{"formula": "In₂AlGaSe₄", "sg": "No. 8", "xc": "PBEsol", "longitudinal acoustic velocity (polycrystalline average) [km/s]": 2.925, "vt (polycrystal) [km/s]": 1.697, "Debye temperature ΘD from the average sound velocity [K]": 190.0}
{"formula": "InB₃N₄", "sg": "No. 215", "xc": "PET-OMat-S (machine-learned potential)", "longitudinal acoustic velocity (polycrystalline average) [km/s]": 8.966, "vt (polycrystal) [km/s]": 4.833, "Debye temperature ΘD from the average sound velocity [K]": 797.6}